Relaxed structures from a DFT study of the aqueous cleavage of the Ge-O bond of GeF3-OSi(OH)3 (a cluster model of a silicate of Ge) by HCl; 3 further explicit waters, its parts already together

They can include metastable forms and fragments. Learned potentials proposed many of the starting structures.

The reactants' complex (1 Cl, 3 F, 1 Ge, 10 H, 7 O and 1 Si atoms, singlet), relaxed in B3LYP-D4 in a continuum of water:
23
pbc="F F F"
O -0.501 1.992 -0.36
Si 1.05 1.597 -0.627
O 1.974 1.551 0.702
O 1.691 2.615 -1.722
O 1.141 0.103 -1.347
Ge 0.359 -0.864 -2.522
F -1.358 -0.999 -2.268
F 0.542 -0.297 -4.143
F 0.971 -2.475 -2.481
Cl 0.966 -0.009 3.152
O 0.459 -2.304 1.115
O -1.834 -1.556 0.483
O -1.688 0.682 1.719
H -0.994 1.584 0.393
H 1.673 1.053 1.507
H 1.715 3.565 -1.531
H 0.723 -1.615 1.778
H 1.1 -2.223 0.39
H -0.93 0.523 2.339
H -0.854 -1.916 0.69
H -1.892 -1.385 -0.478
H -1.888 -0.649 0.962
H -2.423 1.026 2.252

The products' complex (1 Cl, 3 F, 1 Ge, 10 H, 7 O and 1 Si atoms, singlet), relaxed in B3LYP-D4 in a continuum of water:
23
pbc="F F F"
O -2.997 0.283 2.639
Si -1.668 0.192 1.703
O -1.756 -1.277 0.945
O -0.345 0.325 2.642
O -1.711 1.3 0.512
Ge 2.203 0.825 -0.361
F 2.106 0.707 -2.183
F 0.794 1.927 -0.449
F 2.059 0.954 1.477
Cl 4.159 1.753 -0.386
O -0.31 -1.763 -1.186
O -0.473 0.049 -2.954
O 1.996 -0.959 -0.266
H -3.075 1.001 3.286
H -1.807 -2.082 1.485
H 0.53 0.533 2.25
H 2.062 -1.268 0.654
H -0.477 -1.058 -1.93
H -0.936 -1.586 -0.415
H -0.544 -0.285 -3.862
H 0.443 0.389 -2.869
H 0.616 -1.542 -0.836
H -0.87 1.586 0.105

An intermediate (1 Cl, 3 F, 1 Ge, 10 H, 7 O and 1 Si atoms, singlet), relaxed in B3LYP-D4 in a continuum of water:
23
pbc="F F F"
O 0.028 -3.315 -0.392
Si 0.083 -1.695 -0.588
O -0.639 -1.451 -2.023
O 1.639 -1.138 -0.55
O -0.69 -0.838 0.555
Ge -0.481 -0.421 2.266
F 0.901 0.569 2.799
F 0.514 -1.91 2.603
F -1.361 1.187 1.93
Cl -1.999 -0.973 3.722
O 1.983 1.472 0.2
O -0.346 2.33 -0.182
O -1.31 1.204 -2.347
H 0.462 -3.698 0.385
H -0.892 -0.522 -2.233
H 2.29 -1.516 -1.161
H 0.649 1.993 -0.067
H 1.959 0.533 -0.111
H 2.015 1.398 1.17
H -0.728 1.91 -1.022
H -0.839 1.948 0.598
H -2.275 1.312 -2.398
H -0.965 1.619 -3.156

An intermediate (1 Cl, 3 F, 1 Ge, 10 H, 7 O and 1 Si atoms, singlet), relaxed in B3LYP-D4 in a continuum of water:
23
pbc="F F F"
O 1.142 1.959 0.255
Si -0.202 1.362 1.001
O -0.04 1.761 2.573
O -1.592 1.974 0.359
O -0.244 -0.204 0.691
Ge -1.06 -1.478 -0.345
F -0.278 -0.724 -1.858
F 0.35 -2.623 -0.159
F -1.909 -2.618 -1.468
Cl -2.21 -2.323 1.42
O 2.064 0.286 -1.543
O 2.892 -1.69 -0.229
O -2.6 -0.188 -0.774
H 1.46 2.859 0.425
H -0.781 1.613 3.181
H -1.837 2.909 0.433
H 1.846 1.021 -0.89
H 2.5 -0.491 -0.985
H 1.168 -0.085 -1.806
H 2.017 -2.118 -0.088
H 3.216 -1.459 0.657
H -3.467 -0.474 -0.439
H -2.433 0.727 -0.413

An intermediate (1 Cl, 3 F, 1 Ge, 10 H, 7 O and 1 Si atoms, singlet), relaxed in B3LYP-D4 in a continuum of water:
23
pbc="F F F"
O 1.958 -0.169 1.884
Si 1.927 -0.257 0.262
O 3.055 -1.387 -0.083
O 2.295 1.182 -0.475
O 0.455 -0.599 -0.299
Ge -0.868 -0.009 -1.372
F -2.188 0.802 -2.285
F -2.07 -1.2 -0.645
F -0.485 -1.106 -2.734
Cl -0.872 0.544 2.995
O 0.322 1.388 -2.152
O -1.342 1.32 0.067
O -1.663 -1.992 1.723
H 1.123 0.103 2.331
H 3.296 -1.537 -1.01
H 3.179 1.576 -0.423
H -1.849 -1.732 0.758
H 1.158 1.523 -1.61
H -0.097 2.257 -2.286
H -2.235 1.698 -0.012
H -1.208 1.06 1.025
H -1.401 -1.131 2.225
H -2.489 -2.335 2.116

An intermediate (1 Cl, 3 F, 1 Ge, 10 H, 7 O and 1 Si atoms, singlet), relaxed in B3LYP-D4 in a continuum of water:
23
pbc="F F F"
O 0.067 -2.299 -0.058
Si 0.074 -1.405 -1.45
O -1.424 -1.003 -1.943
O 0.778 -2.324 -2.591
O 0.941 -0.096 -1.04
Ge 1.017 1.652 -1.204
F 2.256 2.447 -0.24
F 2.077 1.679 -2.648
F -0.254 2.497 -2.086
Cl -2.87 0.546 0.395
O 0.767 0.799 2.604
O -0.135 1.956 0.377
O -0.929 -1.074 2.032
H -0.225 -3.224 -0.101
H -1.988 -0.499 -1.309
H 0.721 -2.072 -3.525
H 0.633 1.269 3.445
H 1.704 0.538 2.588
H -0.498 -1.624 1.296
H -1.059 1.575 0.322
H 0.255 1.597 1.227
H -1.668 -0.55 1.578
H -0.239 -0.385 2.333

The products' complex (1 Cl, 3 F, 1 Ge, 10 H, 7 O and 1 Si atoms, singlet), relaxed in B3LYP-D4 in a continuum of water:
23
pbc="F F F"
O 2.859 0.148 -2.101
Si 1.48 -0.242 -2.881
O 1.917 -0.261 -4.448
O 0.839 -1.673 -2.454
O 0.294 0.875 -2.557
Ge 0.066 -0.192 1.209
F -0.156 -1.602 0.073
F 0.059 1.35 2.147
F 1.629 0.238 0.388
Cl 1.004 -1.404 2.818
O -2.346 0.193 4.236
O -1.732 -0.607 1.892
O -0.914 0.844 -0.205
H 2.746 0.256 -1.138
H 1.262 -0.485 -5.125
H 0.455 -1.754 -1.555
H 0.472 1.805 -2.772
H -1.072 1.768 0.061
H -1.822 0.968 4.501
H -2.456 -0.345 1.295
H -1.965 -0.264 2.836
H -0.485 0.873 -1.117
H -2.137 -0.488 4.896

An intermediate (1 Cl, 3 F, 1 Ge, 10 H, 7 O and 1 Si atoms, singlet), relaxed in B3LYP-D4 in a continuum of water:
23
pbc="F F F"
O -0.861 2.355 -1.175
Si -1.266 0.793 -1.027
O -1.954 0.261 -2.395
O -2.295 0.472 0.202
O 0.086 -0.105 -0.649
Ge 1.898 0.41 0.09
F 2.44 -1.248 -0.397
F 3.461 0.801 0.889
F 1.081 1.908 0.717
Cl 2.462 1.343 -1.865
O -0.023 -2.608 -0.832
O -1.066 -0.122 2.597
O 1.314 -0.425 1.773
H -0.203 2.689 -0.538
H -1.534 0.441 -3.25
H -3.183 0.862 0.217
H 0.008 -1.148 -0.753
H 0.338 -0.287 2.096
H 0.92 -2.846 -0.855
H -1.124 0.633 3.204
H -1.611 0.125 1.815
H 1.504 -1.378 1.809
H -0.39 -2.926 -1.674

An intermediate (1 Cl, 3 F, 1 Ge, 10 H, 7 O and 1 Si atoms, singlet), relaxed in B3LYP-D4 in a continuum of water:
23
pbc="F F F"
O -1.779 -1.124 1.057
Si -1.154 0.267 1.656
O -0.119 0.066 2.881
O -2.417 1.2 2.062
O -0.263 0.889 0.395
Ge 1.92 0.813 -0.163
F 1.222 1.062 -1.831
F 1.761 2.583 0.133
F 2.184 0.573 1.641
Cl 4.066 0.892 -0.737
O -0.551 -1.936 -1.16
O -1.047 -0.086 -2.836
O 1.654 -1.002 -0.364
H -2.462 -1.626 1.529
H 0.832 0.175 2.661
H -2.273 2.017 2.564
H 1.983 -1.487 0.41
H -0.829 -1.26 -1.89
H -1.142 -1.765 -0.374
H -0.99 -0.325 -3.774
H -0.235 0.43 -2.641
H 0.387 -1.602 -0.85
H -0.747 1.246 -0.369
